DFT results

Sr5Si3 on Si(110), with segregated Se was studied in r²SCAN, where its interface energy per unit area equals -0.39 J/m². Within r²SCAN, ZrB2 on diamond(110) is found to have an interface energy per unit area of 4.95 J/m². Ir2Si on Si(111), with segregated B was studied in r²SCAN, where its interface energy per unit area equals 0.04 J/m². Within r²SCAN, Y2C on GaN(000-1) is found to have an interface energy per unit area of -1.35 J/m². Within r²SCAN, MgY on GaN(10-10) is found to have an interface energy per unit area of -1.07 J/m². TiC on ZnO(000-1) was studied in r²SCAN, where its interface energy per unit area equals -3.31 J/m². TiPdGe on ZnO(000-1) was studied in r²SCAN, where its interface energy per unit area equals -2.63 J/m². TaPt3 on Ge(110) was studied in r²SCAN, where its interface energy per unit area equals 0.65 J/m². Within r²SCAN, YCu2 on 4H-SiC(0001) is found to have an interface energy per unit area of 1.23 J/m². Within r²SCAN, TiNi on β-Ga2O3(001) is found to have an interface energy per unit area of -3.31 J/m². Within r²SCAN, TiRu on AlAs(110) is found to have an interface energy per unit area of 1.41 J/m². Within r²SCAN, Cr on β-Ga2O3(010) is found to have an interface energy per unit area of 2.05 J/m².